With LDA, we obtain for ZrAg in Pm$\bar{3}$m, no. 221 (remark: doubtful: it includes the strain energy of another functional's geometry) a ΔE relative to P4/nmm of 141.5 meV/atom.

Calculations on InGaO$_{3}$ in R3c, no. 161 with rSCAN yield a calculated lowest direct bandgap of 2.438 eV. Experiment gives InGaO3 (β-Ga2O3 type, C2/m) a band gap of 3.3 eV (approximate).

Calculations on InGaSe$_{2}$ in R3m, no. 160 (+1.2% [11$\bar{2}$0] uniaxial strain) with PBE+D3(BJ) yield an energy relative to the unstrained structure of 0.694 meV/atom and a σ$_{uniaxial}$ (tensile > 0) of 0.764 GPa.

Calculations on B20 ruthenium monosilicide with LDA yield an average volume per atom of 12.7 Å^3/atom.

Calculations on TlNa$_{2}$AgO$_{2}$ in I4mm, no. 107 with MACE-MPA-0+D3(BJ) (machine-learned potential) yield a wavenumber of the lowest-lying optical phonon at the Brillouin zone centre (negative if imaginary) of 28.48 cm-1.

With Stillinger-Weber (force field), we obtain for Cd4S3Te in Amm2 (+2% biaxial strain in the (010) plane) an energy relative to the unstrained structure of 7.475 meV/atom and a ⟨σ$_{∥}$⟩ (tension positive) of 2.174 GPa.

Calculations on TaRuGe in P4/nmm, no. 129 with MACE-MPA-0 (machine-learned potential) yield a heat of formation of -0.13 eV per atom.

With GW (G0W0@PBE), we obtain for In2AlP3 in P3m1 a calculated band-gap energy of 1.77 eV.